Calculated properties

Q: What does LC-ωPBE-D3(BJ)/SMD//B3LYP-D4 give for the aqueous cleavage of the Si-H bond of Si(OSiH3)2(SiH3)-H (a cluster model of silicon's native oxide) by F⁻ (3 further explicit waters, etchant at 1 mol/L, associative path) (remark: this method missed its lab check; no saddle was found, so a constrained structure stands in for it)?
A: The Gibbs free energy of the first transition state (Si-F bond formation) relative to the separated reactants at 25 °C is 58.1 kJ mol⁻¹.

Q: What does ωB97M-V/SMD//B3LYP-D4 give for the aqueous oxidation of the Si-Ge bond of Si(SiH3)2(OH)-GeH3 (a cluster model of SiGe) by HO2⁻ (3 further explicit waters, etchant at 1 mol/L, multistep oxidation) (remark: this method missed its lab check; in ωB97M-V/SMD it lies below a neighboring minimum, so is no barrier from that side)?
A: The Gibbs free energy of the first transition state (Si-O bond formation) relative to the separated reactants at 25 °C is 18.5 kJ mol⁻¹.